We ran BEEF-vdW on tantalum monoxide (TaO) in I-4m2 (in the unit cell of VO) and found that its electronic density of states near the Fermi level (within about 0.4 eV) is 0.813 states/eV per atom. When MgIn2HfO6 in R-3 (-1.5% uniaxial strain along [1-100]) is calculated with DFT-r2SCAN, the E<sub>strain</sub> is 2.002 meV/atom and the tension-positive uniaxial stress is -3.285 GPa. We ran DFT-PBEsol on cesium tellurate (Cs<sub>2</sub>TeO<sub>4</sub>) in I4/mmm and found that its bulk elastic modulus is 42 GPa. When V<sub>3</sub>TiS<sub>5</sub>Te<sub>3</sub> in P3m1 is calculated with rev-vdW-DF2, the electronic density of states near the Fermi level (within about 0.4 eV) is 0.707 states/eV per atom, the spin polarization P close to the Fermi level is -14.00 % and the maximum local spin moment is 0.682 Bohr magnetons. We ran DFT-PBEsol on Cu<sub>6</sub>Pt in R-3 (in the unit cell of NiCu<sub>6</sub>) and found that its single-crystal elastic constant C33 is 418.6 GPa, its single-crystal elastic constant C44 is 60.87 GPa, its Poisson's ratio (Voigt–Reuss–Hill average) is 0.373, its polycrystalline longitudinal sound velocity is 5.357 km s⁻¹, its speed of sound (shear waves, polycrystal) is 2.410 km s⁻¹ and its Debye characteristic temperature from elastic data is 362.3 K. We ran DFT-PBEsol on HfPd8 in I4/mmm and found that its single-crystal elastic constant C33 is 252.1 GPa, its single-crystal elastic constant C44 is 101.9 GPa, its Poisson's ratio (Voigt–Reuss–Hill average) is 0.343, its polycrystalline longitudinal sound velocity is 4.819 km s⁻¹, its speed of sound (shear waves, polycrystal) is 2.354 km s⁻¹ and its Debye characteristic temperature from elastic data is 319.4 K. We ran M06-2X on AgNa<sub>5</sub>As<sub>2</sub>S<sub>8</sub> in Pm (uniaxially strained by +1.5% along [010]) and found that its theoretical direct gap E<sub>g</sub>,dir is 5.289 eV. When V2GaO6 in C2/m is calculated with SevenNet-l3i5 (machine-learned potential) (remark: without LO-TO splitting), the top zone-centre optical mode is 777 cm⁻¹. When SnMg in Pm-3m is calculated with DFT-HSE06, the formation energy is -0.05 eV per atom. We ran DFT-PBEsol on Zn<sub>3</sub>Cd<sub>3</sub>SSe<sub>5</sub> in P3m1 and found that its single-crystal elastic constant C13 is 40.11 GPa, its single-crystal elastic constant C33 is 109.5 GPa, its single-crystal elastic constant C44 is 16.43 GPa, its Poisson's ratio (Voigt–Reuss–Hill average) is 0.348, its polycrystalline longitudinal sound velocity is 3.943 km s⁻¹ and its speed of sound (shear waves, polycrystal) is 1.905 km s⁻¹. We ran DFT-HSE06 on Ti2GaN in P63/mmc (+1.6% uniaxial strain along [1-100]) and found that its theoretical energy gap is 0.00 eV. We ran DFT-PBEsol on Zn<sub>2</sub>KF<sub>5</sub> in Immm and found that its mean atomic volume is 11.9 Å³/atom. As measured, SnS (orthorhombic, Pnma) has a hole mass of 0.95 m_e (density-of-states). When beta-tin monosulfide in Cmcm is calculated with LMBJ, the direction-averaged hole mass m<sub>h</sub> (harmonic mean) is 0.165 m₀. We ran DFT-HSE06 on GaNi<sub>9</sub>Sc<sub>2</sub> in P4/mmm (+2.4% (001) biaxial strain) (remark: doubtful: the cells may be in different spin or electronic states, so their differences needn't come from the stated change) and found that its mean atomic volume is 12.4 Å³/atom. When Co4Pd4Ni in I4/mmm is calculated with DFT-PBEsol, the mean atomic volume is 12.5 Å³/atom. When Cu<sub>4</sub>Ag<sub>3</sub>Rh in P2/m is calculated with SevenNet-0 (machine-learned potential), the bulk elastic modulus is 121 GPa.